Calculated properties

Ti2MoWAg6Al6 in Fmmm, no. 69
functional: rMS-RPBEl
electronic density of states near the Fermi level (within about 0.4 eV): 0.664 states/eV per atom

Zn2Hg2SeTe2S in P1, no. 1
functional: DFT-LDA
remark: doubtful: it includes the strain energy of another functional's geometry
mixing enthalpy with respect to Cm Zn4SeTe2S and Cm Hg4SeTe2S: 6.320 meV/atom

Pb2Sn4S3Se3 in P2/m, no. 10, Ga-for-Sn substitution (site 1 of 2), 1 out of 8
functional: HSE
remark: doubtful: it includes the strain energy of another functional's geometry
ΔE_sub: 0.18 eV

PtSe4, Sb-for-Pt substitution in a sheet, 1 out of 4
functional: GGA-PBEsol
electron work function: 4.87 eV

AgPb2ClBr4 in C2/m, no. 12, In-for-Pb substitution, 1 out of 6
functional: vdW-DF-cx
remark: doubtful: it includes the strain energy of another functional's geometry
ΔE_sub: 1.24 eV

BeCu2Br4 in I-42m, no. 121, (1 0 0) facet, film thickness 14.0 Å
functional: SCAN+rVV10
E_vac − E_CBM: 3.40 eV

IrCo3Te8 in C2/m, sheet, 2 layers
functional: HISS
electronic density of states near the Fermi level (within about 0.2 eV): 0.296 states/eV per atom

NaH3O2 in Pbca, no. 61, ultrathin sheet, layer count 2
functional: MS1
electron effective mass m*: 0.71 m_0

CsNaPtAs2 in Cmcm
functional: r²SCAN
computed band-gap energy: 0.77 eV

LaNiRuGe2 in I-4m2, no. 119, (1 0 0) facet, film thickness 8.1 Å
functional: r²SCAN
remark: doubtful: the cells may differ in a second way, such as a distortion that only some of them made, so their differences needn't come from the stated change
surface energy γ: 1.41 J/m2

CdZnGeO4 in Cm, no. 8, N-for-O substitution (site 4 of 8), 12.5% N substitution
functional: r²SCAN+rVV10
cell spin magnetic moment: 1 μB
largest atomic spin magnetic moment: 0.561 μB

Pd2AuBi in Fm-3m, no. 225, (1 1 0) facet, film thickness 9.3 Å
functional: r²SCAN
surface energy γ: 0.76 J/m2